DFT results

Calculations on the Ba2Ag2CoO2Se2 (100) surface in I4/mmm (t_film = 6.0 Å) with LDA yield a work function of 3.6 eV. Calculations on a neutral platinum monovacancy (V_Pt) in FePt2Ga in I4/mmm (supercell of 32 atoms) with r2SCAN yield a DOS within ~0.4 eV of EF of 0.471 states/eV per atom, a DOS spin polarization near EF of -50.14 %, a net spin magnetic moment per cell of 28.22 μB and a largest on-site spin moment of 3.381 μB. With rev-vdW-DF2, we obtain for D022 TiAl3 a DOS within ~0.4 eV of EF of 0.460 states/eV per atom. Calculations on the SrNiCu2 (11-20) surface in R3m (t_film = 6.2 Å) with AM05 yield a DOS within ~0.2 eV of EF of 0.627 states/eV per atom. With PBEsol, we obtain for Co2NiGa3 in P4/mmm a DOS within ~0.2 eV of EF of 0.523 states/eV per atom, a G_Hill of 66.01 GPa, an isotropic Young's modulus in the Voigt–Reuss–Hill (VRH) scheme of 177.6 GPa, a C11 of 261.3 GPa, a C12 of 142.1 GPa and a C13 of 178.4 GPa. With HSE06+D3(BJ), we obtain for a neutral selenium interstitial (Se_i) in CuAsSe2 in Pnma (supercell of 32 atoms) a computed maximum gap around the Fermi energy of 0.654 eV and a computed HOMO-LUMO gap of 0.654 eV. With TPSS, we obtain for HfZrTi2S4Se4 in C2/m (remark: doubtful: it includes the strain energy of another functional's geometry) an enthalpy of formation of -1.3 eV atom⁻¹. Calculations on the (11-20) surface of Co2Pt2Ni3 in R-3m (5.2 Å film) with PBEsol yield a net magnetization of 0.9 μB per atom.